HSE predicts that CoSiF6·6H2O (space group No. 2) has a calculated E_gap of 5.11 eV. r²SCAN+U predicts that Y2CuB4O10 (space group P21/c) has a Curie temperature (Tc) of 0.29 K, a T_ord (mean field) of 0.81 K, a paramagnetic Curie temperature θp of 0.81 K, a total magnon bandwidth W_mag of 0.84 meV, a spin wave stiffness D of 0.61 meV Å² and an exchange stiffness parameter of 0.00 pJ/m. r²SCAN gives the 119Sn Mössbauer effect in Co2SnAs (space group No. 14) a δ(Sn) relative to CaSnO3 or SnO2 of 1.77 mm/s, a nuclear quadrupole splitting of Sn of 0.95 mm/s, a principal EFG component Vzz at the Sn site of -10.5 ×10²¹ V/m² and an EFG asymmetry parameter η at the Sn site of 0.79. r²SCAN predicts that Y5PtAg4 (space group No. 123) has a bare intraband plasma frequency ħω_p of 4.92 eV, a lowest of the three principal unscreened plasma energies of 4.61 eV, a lowest plasmon energy of 11.53 eV, a localised surface plasmon Q factor (−ε1/ε2) for 633 nm light of 0.66, a solar absorptivity of the opaque material of 38 % and a luminous transmittance of a 10 nm thick film of 53 %. r²SCAN predicts that MoSi (space group No. 129) has an average volume of molybdenum atoms by Bader partitioning of 14.8 Å^3 and an average volume of silicon atoms by Bader partitioning of 13.1 Å^3. r²SCAN gives Sc5PdGa2 (space group No. 140) an average volume per atom of 20.6 Å³ per atom. r²SCAN gives NiZn2 (space group No. 63) an ε″ (interband, 0.5 eV) of 66, an ε″ (interband, 0.75 eV) of 30, an ε″ (interband, 1 eV) of 25, an ε″ (interband, 1.25 eV) of 21, an ε″ (interband, 1.5 eV) of 18 and an ε″ (interband, 2 eV) of 13. r²SCAN+rVV10 gives C21H16N2O (space group No. 9) an effective mass of electrons along the crystallographic b axis of 1.2 m0.